First-principles data

## Eu3InO (space group Pm-3m, No. 221)
LDA+U results
average DOS within approximately ±0.2 eV of the Fermi level: 0.595 states/eV per atom
spin polarization near the Fermi level: -37.46 %
largest single-site spin moment (m_max): 6.810 μB

## PbCdSTe (space group P3m1, No. 156)
DFT (PBEsol) results
remark: doubtful
average electronic part of the relative permittivity: 8.916
mean long-wavelength refractive index: 2.986

## MgLaAgGe2 (space group F222, No. 22)
HISS+SOC results
calculated energy band gap: 0.00 eV

## HfTiZrPd (space group P4mm, No. 99)
MS2 results
remark: doubtful: it includes the strain energy of another functional's geometry
E_f: -0.32 eV atom⁻¹

## W2SeS2Te (space group Cm, No. 8)
r2SCAN+rVV10 results
distance from tungsten to the closest atom in its first coordination shell: 2.387 Å
first-shell W bond distance (max.): 2.712 Å

## GaPbS (space group R-3m, No. 166)
r2SCAN+rVV10 results
volume per atom: 25.2 A^3/atom

## CdZn3Te2S2 (space group Amm2)
Stillinger-Weber (force field) results
transverse elastic wave velocity in the polycrystal: 2.472 km/s
θ_D from elastic constants: 280.9 K

## HfZrNbN3 (space group P63mc, No. 186)
LAK results
average DOS within approximately ±0.4 eV of the Fermi level: 0.200 states/eV per atom

## Ti4C5 (space group I4/m)
PET-OMat-S (machine-learned potential) results
E_f: -0.04 eV atom⁻¹

## HfSc3Ta4Ga4 (space group I4mm, No. 107)
optB88-vdW results
average DOS within approximately ±0.4 eV of the Fermi level: 0.753 states/eV per atom

## GaPOSeS2 (space group P1, No. 1)
MACE-MPA-0 (machine-learned potential) results
volume per atom: 23.2 A^3/atom

## Mg4GeTe3S2 (space group Cm, No. 8)
DFT (PBEsol) results
directionally averaged hole effective mass (harmonic mean): 0.165 m_0

## Ti3TeSe5 (space group P31m, No. 157)
r2SCAN meta-GGA results
average DOS within approximately ±0.2 eV of the Fermi level: 0.283 states/eV per atom

## K2Pb2S3 (space group C2/m, No. 12)
rVV10 results
average electron effective mass: 0.66 m_0

## Y5Te (space group P4/mmm)
r2SCAN meta-GGA results
cell length a: 3.874 Å
unit-cell edge length c: 12.41 Å
crystallographic density D_x: 5.099 g/cm^3
avg. NN distance r_NN: 3.382 Å

## Sb2Te2Se (space group P21/m, No. 11)
PET-OMat-S (machine-learned potential) results
arithmetic mean of the Voigt and Reuss shear moduli: 12.00 GPa
E_VRH: 31.01 GPa
Poisson's ratio ν_H in the Hill approximation: 0.291
longitudinal acoustic velocity (polycrystalline average): 2.630 km/s
transverse elastic wave velocity in the polycrystal: 1.427 km/s
θ_D from elastic constants: 148.5 K